First-principles data

B3LYP-D4/C-PCM with 12 explicit outer waters predicts that aqueous [In(C2H3O2)(OH)(H2O)4]⁺ (octahedral, singlet, ligand bound by 1 carboxyl O; ligand, in any protonation state: acetate) has an average bond distance between In and the carboxyl O of the ligand of 2.210 Å, a mean In–O(hydroxo) distance of 2.100 Å, a mean In–O(H2O) bond length of 2.217 Å, a number of hydrogen bonds donated to outer-sphere water molecules of 7 and a number of hydrogen bonds accepted from outer-sphere water molecules of 3.
B3LYP-D4/C-PCM with 12 explicit outer waters predicts that the [In(C10H12N2O8)(H2O)2]⁻ anion in water (dodecahedral, singlet, ligand bound by 2 amine N and 4 carboxyl O; ligand, in any protonation state: ethylenediaminetetraacetate) has an average bond distance between In and the carboxyl O of the ligand of 2.251 Å, an average In–N(amine) bond length of 2.477 Å, a mean In–O(H2O) bond length of 2.353 Å, a number of hydrogen bonds donated to outer-sphere water molecules of 4 and a number of hydrogen bonds accepted from outer-sphere water molecules of 9.
B3LYP-D4/C-PCM with 12 explicit outer waters predicts that aqueous [In(C2H3O2)(H2O)5]²⁺ (capped trigonal prismatic, singlet, ligand bound by 2 carboxyl O; ligand, in any protonation state: acetate) has an average bond distance between In and the carboxyl O of the ligand of 2.327 Å, a mean In–O(H2O) bond length of 2.234 Å, a number of hydrogen bonds donated to outer-sphere water molecules of 10 and a number of hydrogen bonds accepted from outer-sphere water molecules of 2.
B3LYP-D4/C-PCM with 12 explicit outer waters gives aqueous [In(C4H4O6)(OH)(H2O)2] (octahedral, singlet, ligand bound by 1 alcohol OH and 2 carboxyl O, protonated at alcohol O and coordinated alcohol O; ligand, in any protonation state: L-tartrate) an average bond distance between In and the carboxyl O of the ligand of 2.214 Å, a mean bond length from In to the ligand's alcohol OH of 2.223 Å, a mean In–O(hydroxo) distance of 2.092 Å, a mean In–O(H2O) bond length of 2.207 Å, a number of hydrogen bonds donated to outer-sphere water molecules of 5 and a number of hydrogen bonds accepted from outer-sphere water molecules of 4.